{"compound": "θ-Al2O3", "space_group": "C2/m", "system": "Ga on Al's site next to Hf on Al's site", "method": "HSE06 hybrid DFT", "metastable (+/0) level relative to the valence band maximum [eV]": 5.57, "metastable (+/0) level's depth below the conduction band minimum [eV]": 1.00, "metastable (0/−) level relative to the valence band maximum [eV]": 5.15, "metastable (0/−) level's depth below the conduction band minimum [eV]": 1.42}
{"compound": "monoclinic HfO2", "space_group": "P21/c", "system": "C on O's site next to Y on Hf's site", "method": "HSE06 hybrid DFT", "remark": "C_O–Y_Hf(+5) has rearranged away from the named sites; C_O–Y_Hf(+5) may not be converged", "metastable (5+/4+) level relative to the valence band maximum [eV]": 2.83, "metastable (5+/4+) level's depth below the conduction band minimum [eV]": 2.85}